Computed values

When a neutral Ga antisite on the Sr site in Ga₂Ag₃Sr (P1̄, triclinic) (24-atom simulation cell, with respect to the elemental phases) is calculated with MACE-MPA-0 (machine-learned potential), the E_form is 2.33 eV.
When ordered MgS₀.₂Te₀.₆Se₀.₂ (Cm, monoclinic) is calculated with GW (G0W0 from r2SCAN), the calculated band-gap energy is 3.45 eV.
When Sr₂RaS₃ (P3̄m1, trigonal) is calculated with PET-MAD-S 1.6 (machine-learned potential), the lowest zone-center optical phonon frequency (negative if imaginary) is 64.80 1/cm.
We ran HSE06+D3 on a sheet of InSbSe3 (Cmc21) (1 layer) and found that its electron affinity χ is 4.56 eV.
We ran MACE-MPA-0+D3(BJ) (machine-learned potential) on Ti₆PbSrO₁₄ (Pm, monoclinic) and found that its cell volume per atom is 12.3 Å3/atom.
When a neutral missing Mn atom in AuMn₂N (R3̄m, rhombohedral) (28-atom simulation cell, with respect to the elemental phases) is calculated with r2SCAN meta-GGA, the E_form is 1.42 eV.
When Fe at the Cd position in chalcopyrite SnCdAs₂ (site fraction 1/8) is calculated with DFT (PBEsol) (remark: doubtful: the moment doesn't fit the electron count, so bands are partly filled on this k-mesh), the calculated occupied-unoccupied gap is 0.000 eV.
When Br substituting for I in Tl6SI4 (P4/mnc) (1 in 16) is calculated with r2SCAN meta-GGA, the lattice parameter a is 9.306 Å, the length of lattice vector c is 9.775 Å, the avg. dopant–NN distance (6 neighbors) is 3.380 Å and the relative change in volume per atom is -0.863 %.
We ran EAM (force field) on NiPtFeMo (I4̄m2, tetragonal) and found that its C11 is 106.1 GPa, its C12 is 182.7 GPa, its C13 is 151.4 GPa, its C33 is 240.9 GPa and its C44 is 75.47 GPa.
When ordered Na₂.₅Li₀.₅BiO₄ (Cmmm, orthorhombic) is calculated with HLE16, the optical transition energy (median) is 4.632 eV.
When InRh₇ (Fm3̄m, cubic) is calculated with HSE06 hybrid DFT, the DOS within ~0.4 eV of EF is 0.683 states/eV per atom.
When the (10-10) surface of CsMo3Te3 (P63/m) (8.7 Å film) is calculated with revTPSS (remark: doubtful: it includes the strain energy of another functional's geometry), the surface energy per unit area is 0.12 J/m².
When the (110) face of BiK₃O₄ (P1̄, triclinic) (thickness t = 7.6 Å) is calculated with DFT-LDA, the calculated smallest direct gap is 1.272 eV.
We ran HSE06 hybrid DFT on Co at the Fe position in a sheet of NiFe₂Te₂ (site fraction 1/8) and found that its DOS within ~0.4 eV of EF is 0.252 states/eV per atom, its spin polarization near the Fermi level is 23.26 %, its net spin magnetisation per cell is 26.99 μ_B and its largest local magnetic moment (spin contribution) is 3.249 μ_B.
We ran optB88-vdW on ordered In₀.₂₅Al₀.₇₅As₀.₅Sb₀.₅ (P3m1, trigonal) and found that its calculated band-gap energy is 0.00 eV.
When the (100) surface of AuCu5 (Cmmm) (3.7 Å film) is calculated with rMS-RPBEl (remark: doubtful: it includes the strain energy of another functional's geometry), the surface energy per unit area is 1.46 J/m².
When In₃Rh₄Sc (C2/m, monoclinic) is calculated with HSE06 hybrid DFT, the cell volume per atom is 16.3 Å3/atom.
We ran rVV10 on a neutral Ta antisite on the Hf site (next to 6 S) in TaHf₂S₄Se₂ (P3m1, trigonal) (36-atom simulation cell, with respect to the elemental phases) and found that its E_form is 1.94 eV.
When ordered Ba₀.₅Sr₀.₅SnSe₂ (P2/m, monoclinic) is calculated with HSE06 hybrid DFT, the calculated largest energy gap near the Fermi level is 1.577 eV and the calculated occupied-unoccupied gap is 1.577 eV.
When Pt at the Fe position in Al₉Fe₂Ba (P6/mmm, hexagonal) (site fraction 1/4) is calculated with HISS, the DOS within ~0.4 eV of EF is 0.301 states/eV per atom.
When K2NiCl5 (I4mm) is calculated with PBEsol+DMFT, the largest lasting magnetic moment of any d shell in the paramagnetic regime is 1.025 μ_B and the instantaneous d-shell moment (maximum over sites) is 1.390 μ_B.
When a neutral missing Si atom in ZnLaSi (I4₁md, tetragonal) (supercell of 30 atoms) is calculated with r2SCAN meta-GGA, the average displacement of first-nearest-neighbor atoms away from the defect site is 0.089 Å and the largest displacement of a host atom is 0.124 Å.
We ran r2SCAN meta-GGA on a neutral S vacancy (site 1 of 3) in Zn6S3Se2Te (Cm) (36-atom cell, from the pure elements) and found that its E_form is 3.99 eV.
When ordered ZnTe₀.₅Se₀.₅ (P4mm, tetragonal) is calculated with DD-PBE0, the calculated band-gap energy is 1.82 eV. When ZnTe0.5Se0.5 (alloy, F-43m) is measured, the band gap is 2.12 eV.